Crystal & Symmetry & System & Theory & Remark & Formation energy [eV] \\
\hline
tetragonal PdO & - & neutral vacancy on the palladium sublattice, 32-atom simulation cell, O-rich chemical potentials & vdW-DF2 & doubtful: it includes the strain energy of another functional's geometry & -0.9 \\
Ca$_{3}$Pd$_{2}$Au & Cmmm, no. 65 & neutral vacancy on the gold sublattice, 24-site supercell, all Δμ = 0 relative to the elemental phases & r2SCAN meta-GGA & - & 1.5 \\
NbW2ReSe8 & Imm2 & neutral W-on-Se antisite (site 1 of 4), 24-atom cell, from the pure elements & MACE-MPA-0 (machine-learned potential) & doubtful: it includes the strain energy of another functional's geometry & 4.4 \\
LaNbO4 & P21 & neutral La vacancy, 24-atom cell, from the pure elements & DFT (PBEsol) & - & 13.8 \\
ordered In$_{0.25}$Al$_{0.75}$P$_{0.5}$As$_{0.5}$ & P$\bar{4}$m2, no. 115 & neutral arsenic antisite on the phosphorus site, 32-site supercell, all Δμ = 0 relative to the elemental phases & r2SCAN+rVV10 & - & 0.2 \\
Sc$_{6}$ZnSe$_{5}$ & C2/m, no. 12 & neutral vacancy on the scandium sublattice (site 2 of 2), 36-site supercell, all Δμ = 0 relative to the elemental phases & vdW-DF2 & doubtful: it includes the strain energy of another functional's geometry & 0.7 \\
Mg4La2IrCu & Amm2 & neutral Ir-on-Mg antisite (next to 1 Cu, 2 Ir, 5 La and 4 Mg), 24-atom cell, from the pure elements & N12 & doubtful: it includes the strain energy of another functional's geometry & 0.3 \\
Ge4SeTe3 & Cm & neutral Se-on-Te antisite (site 1 of 2), 24-atom cell, from the pure elements & AM05 & doubtful: it includes the strain energy of another functional's geometry & -0.1 \\
Al4HfZr2C6 & R3m & neutral Hf vacancy, 52-atom cell, from the pure elements & OFR2 & doubtful: it includes the strain energy of another functional's geometry & 8.8 \\
PtPd$_{2}$In & P4/mmm, no. 123 & neutral vacancy on the indium sublattice, 32-site supercell, all Δμ = 0 relative to the elemental phases & DFT (PBEsol) & - & 3.5 \\
CrFe$_{2}$GaC & P4/mmm, no. 123 & neutral iron antisite on the chromium site, 30-site supercell, all Δμ = 0 relative to the elemental phases & HSE06 hybrid DFT & doubtful: it includes the strain energy of another functional's geometry & 0.2 \\
Ga$_{3}$B$_{5}$N$_{4}$As$_{4}$ & Cm, no. 8 & neutral arsenic antisite on the gallium site (next to 2 N), 32-site supercell, all Δμ = 0 relative to the elemental phases & PET-MAD-S 1.6 (machine-learned potential) & - & 1.4 \\
Zr$_{3}$N & R$\bar{3}$c, no. 167 & neutral vacancy on the nitrogen sublattice, 32-atom simulation cell, N-rich chemical potentials & r2SCAN+rVV10 & - & 4.3 \\
Na2HgSe2 & I4/mmm & neutral Hg vacancy, 25-atom cell, from the pure elements & r2SCAN meta-GGA & doubtful: it includes the strain energy of another functional's geometry & 2.7 \\
Ca$_{2}$Pt$_{6}$Si$_{3}$ & P31m, no. 157 & neutral silicon antisite on the platinum site (10-fold site), 33-site supercell, all Δμ = 0 relative to the elemental phases & DFT (PBEsol) & - & 0.3 \\
InGa$_{6}$Sb$_{7}$ & R3m, no. 160 & neutral indium antisite on the antimony site (site 3 of 7), 42-site supercell, all Δμ = 0 relative to the elemental phases & HSE06 hybrid DFT & doubtful: it includes the strain energy of another functional's geometry & 1.9 \\
BaLaAuTe$_{3}$ & P2$_{1}$/m, no. 11 & neutral barium antisite on the lanthanum site, 24-site supercell, all Δμ = 0 relative to the elemental phases & PBEsol+D3 & doubtful: it includes the strain energy of another functional's geometry & 0.8 \\
SnTe$_{2}$ & P$\bar{3}$m1, no. 164 & neutral tellurium self-interstitial, 27-atom simulation cell, Te-rich chemical potentials & MS0 & doubtful: it includes the strain energy of another functional's geometry & 2.2 \\
Pd2CuSn & Pmmm & neutral H interstitial, 32-atom cell, from the pure elements & MACE-MPA-0 (machine-learned potential) & - & 0.0 \\
ordered MoS$_{1.75}$Se$_{0.25}$ & P3m1, no. 156 & neutral vacancy on the molybdenum sublattice (site 4 of 4), 36-site supercell, all Δμ = 0 relative to the elemental phases & MACE-MPA-0 (machine-learned potential) & doubtful: it includes the strain energy of another functional's geometry & 5.5 \\
Sr$_{2}$Zn$_{4}$AlGe$_{3}$ & P$\bar{4}$m2, no. 115 & neutral interstitial boron, 30-site supercell, all Δμ = 0 relative to the elemental phases & r2SCAN meta-GGA & - & 2.1 \\
NbNi2 & I4/mmm & neutral Ni-on-Nb antisite, 27-atom cell, Ni-rich & AM05 & doubtful: it includes the strain energy of another functional's geometry & 0.4 \\
ZrSb & Cmcm, no. 63 & neutral vacancy on the antimony sublattice (9-fold site), 36-atom simulation cell, Sb-rich chemical potentials & PET-OMat-S (machine-learned potential) & - & 2.9 \\
ordered CaAu$_{2}$In$_{0.5}$Al$_{1.5}$ & P$\bar{4}$m2, no. 115 & neutral vacancy on the aluminum sublattice (5-fold site), 30-site supercell, all Δμ = 0 relative to the elemental phases & r2SCAN meta-GGA & doubtful & 1.4 \\
tetragonal ZrOS & P4/nmm, no. 129 & neutral vacancy on the oxygen sublattice, 24-site supercell, all Δμ = 0 relative to the elemental phases & MS-B86bl & doubtful: it includes the strain energy of another functional's geometry & 4.3 \\
Ba$_{3}$Ti$_{2}$MnO$_{9}$ & P$\bar{3}$m1, no. 164 & neutral vacancy on the barium sublattice (site 2 of 2), 30-site supercell, all Δμ = 0 relative to the elemental phases & DFT (PBEsol) & - & 8.4 \\
Ti2Mo4Si5 & C2/c & neutral Mo vacancy (8-fold site), 44-atom cell, from the pure elements & HSE06 hybrid DFT & doubtful: it includes the strain energy of another functional's geometry & 1.0 \\
EuAu$_{2}$Ge$_{2}$ & I4/mmm, no. 139 & neutral vacancy on the europium sublattice, 25-site supercell, all Δμ = 0 relative to the elemental phases & PET-OMat-S (machine-learned potential) & - & 3.2 \\
MoPt$_{2}$SiGe$_{2}$ & Pmc2$_{1}$, no. 26 & neutral vacancy on the germanium sublattice (next to 2 Ge, 1 Mo and 5 Pt), 24-site supercell, all Δμ = 0 relative to the elemental phases & SCAN+rVV10 & doubtful: it includes the strain energy of another functional's geometry & 2.7 \\
RhPd$_{2}$Cu$_{9}$ & P4/mmm, no. 123 & neutral vacancy on the rhodium sublattice, 48-site supercell, all Δμ = 0 relative to the elemental phases & r2SCAN+SOC & doubtful: it includes the strain energy of another functional's geometry & 1.1 \\
Si$_{7}$Ge$_{2}$Sn$_{5}$ & P1, no. 1 & neutral vacancy on the tin sublattice (site 1 of 5), 42-site supercell, all Δμ = 0 relative to the elemental phases & SG4 & doubtful: it includes the strain energy of another functional's geometry & 1.6 \\
Ti4AuAg & P4/mmm & neutral Au vacancy, 24-atom cell, from the pure elements & DFT (PBEsol) & - & 2.2 \\